Simulation summary

Formula  Functional  Remark  Result
an O vacancy holding one H in amorphous In-W oxide (In:W = 14:1)  HSE  a learned potential made the glass; not checked against measurements; leaves out levels buried in the valence band; some of its traps are shallow in r2SCAN, and may ionise in a larger cell  standard deviation over sites of the filled Kohn-Sham defect level (charge -1) 0.40 eV
an O vacancy in amorphous In-Hf-Zn oxide (In:Hf:Zn = 3:1:2)  DD-PBE0  a learned potential made the glass; leaves out levels buried in the valence band; some of its traps are shallow in r2SCAN, and may ionise in a larger cell  standard deviation over sites of the filled Kohn-Sham defect level (charge 0) 0.48 eV
oxygen vacancy in amorphous Sn–Zn–O (Sn:Zn = 1:2)  DD-PBE0  a learned potential made the glass; leaves out levels buried in the valence band; some of its traps are shallow in r2SCAN, and may ionise in a larger cell  standard deviation over sites of the filled Kohn-Sham defect level (charge 0) 0.37 eV